Computed values

Calculations on HfZr2Ag [P4/mmm] with AM05 yield a theoretical band-gap energy of 0.00 eV.